PBEsol gives silver gold vanadium selenide (Ag2AuVSe4) (space group P-42m) (remark: doubtful: two programs disagree under PBEsol) a volume of 27.2 Å³ per atom. v2-sregTM predicts that yttrium nickel aluminum silicide (Y2Ni4AlSi3) (space group C222) has a density of states within about 0.4 eV of the Fermi level of 0.597 states/eV per atom. HSE06 predicts that Ba4BO7 (space group P1) (two solute atoms near each other) (remark: doubtful: it includes the strain energy of another functional's geometry) has an interaction energy of the pair (negative for attraction) of 5.018 eV. HSE06 predicts that the intermetallic LaPdAuAg(11-20) surface (space group R3m) (4.6 Å slab) has a theoretical band gap of 0.00 eV. PBEsol gives the (010) facet of titanium oxide (Ti6O) (space group Cmmm) (8.1 Å slab) a work function of 3.57 eV. BEEF-vdW gives intermetallic TaTiCo6 (space group Pmm2) a theoretical band gap of 0.00 eV. PBEsol gives a neutral Zr-on-Sn antisite defect (site 3 of 5) in intermetallic ScZr4Ni5Sn5 (space group R3m) (45-atom host supercell, chemical potentials taken from the elemental phases) a formation energy of 3.05 eV. SG4 predicts that a neutral Nb-on-Zr antisite defect in a sheet of hafnium zirconium niobium sulfide (HfZrNbS6) (cell size N_atoms = 36) has a density of states within about 0.4 eV of the Fermi level of 0.368 states/eV per atom. LDA gives the tetragonal Sr2FeMoO6(100) surface (space group I4/m) (5.5 Å slab) (remark: doubtful: it includes the strain energy of another functional's geometry) a surface energy of 1.27 J/m². PBEsol predicts that the (11-20) facet of lanthanum lutetium oxide (LaLuO3) (space group P3m1) (3.7 Å slab) has an ionization energy of 4.54 eV. PBEsol gives MgAu7Al2 (space group Fmmm) a density of states within about 0.4 eV of the Fermi level of 0.294 states/eV per atom. HSE06 gives the (010) surface of PbSnSSe (space group P21/m) (4.2 Å film) an electron affinity of 3.16 eV. r2SCAN gives intermetallic Ti3Au5 (space group P4/mmm) a density of states within about 0.4 eV of the Fermi level of 0.631 states/eV per atom, a spin polarisation near the Fermi level of 28.44 % and a largest spin moment on one atom of 0.786 μB. BEEF-vdW gives A15 V3Pt a density of states within about 0.4 eV of the Fermi level of 1.279 states/eV per atom. PBEsol+SOC gives a film with its surfaces parallel to the (100) planes of TaSiP (ca. 8 Å thick, in the ordered crystal's own setting, outermost Ta sites occupied by V) a density of states within about 0.2 eV of the Fermi level of 0.506 states/eV per atom, a largest spin moment on one atom of 0.428 μB and a largest orbital moment on one atom, in size of 0.016 μB. r2SCAN+SOC predicts that a Si substitutional on Ga in rock salt GaTe (space group Fm-3m) (1 of 27 replaced) (remark: doubtful: it includes the strain energy of another functional's geometry) has a substitution energy of 1.08 eV. PBEsol predicts that the (10-10) facet of lithium barium magnesium silicide (Li2BaMg2Si2) (space group R-3m) (6.5 Å slab) has a surface energy of 1.00 J/m². HSE06 gives L12 VPd3 (remark: not the ground state; doubtful: it includes the strain energy of another functional's geometry) a formation energy of -0.48 eV per atom. HSE06 predicts that a neutral vacancy on the Zr sublattice in intermetallic Zr2MoCu (space group Fm-3m) (cell size N_atoms = 32) has a density of states within about 0.4 eV of the Fermi level of 0.565 states/eV per atom. HSE06 predicts that platinum nickel silicide (PtNi3Si2) (space group P4mm) has a density of states within about 0.4 eV of the Fermi level of 0.143 states/eV per atom. HSE06+D3(BJ) predicts that BiSbSe2Cl2 (space group Pm) has a bulk modulus of 24 GPa. r2SCAN gives a Bi substitutional on Cd in perovskite CdSnO3 (1 of 8 replaced) (remark: doubtful) a substitution energy of 1.50 eV. r2SCAN predicts that Si substituting for Al in Pb2AlTaO6 (space group R-3) (1 in 4) (remark: doubtful: the moment doesn't fit the electron count, so bands are partly filled on this k-mesh) has a net spin moment of the cell of 0.778 μB and a largest spin moment on one atom of 0.094 μB. HSE06+D3(BJ) predicts that a neutral vacancy on the In sublattice (site 2 of 7) in In7GaTe2Se6 (space group Pm) (32-atom host supercell, chemical potentials taken from the elemental phases) (remark: doubtful: it includes the strain energy of another functional's geometry) has a formation energy of 2.79 eV. HSE06 gives In2PAs (space group Cm) a theoretical band gap of 0.82 eV. rVV10 gives Sb substituting for Te (site 5 of 5) in Hf3STe5 (space group P3m1) (1 in 20) a substitution energy of 1.32 eV. PET-MAD-S 1.6+D3(BJ) (machine-learned potential) gives HfSn3S5Se3 (space group Pm) a shear modulus (Hill average) of 20.49 GPa, a Young's modulus (Hill average) of 51.60 GPa and a Poisson's ratio (Hill average) of 0.259. r2SCAN gives intermetallic HfTiMn4 (space group F-43m) (remark: doubtful) a density of states within about 0.4 eV of the Fermi level of 0.804 states/eV per atom, a spin polarisation near the Fermi level of 45.60 % and a largest spin moment on one atom of 1.733 μB. HSE06 gives the (11-20) facet of francium potassium hydride (FrK2H3) (space group P-3m1) (8.3 Å slab) an electron affinity of 0.79 eV. r2SCAN gives the intermetallic NbW3Mo6(010) surface (space group P21/m) (4.4 Å slab) a surface energy of 3.04 J/m². rVV10 predicts that barium phosphide (BaP3) (space group C2/m) (remark: doubtful: it includes the strain energy of another functional's geometry) has a formation energy of -0.73 eV per atom. PBEsol gives rubidium copper hydride (RbCuH2) (space group Fd-3m) a mean electronic relative permittivity of 5.651, a long-wavelength refractive index (mean over directions) of 2.377 and a birefringence (extraordinary less ordinary index) of 0.000.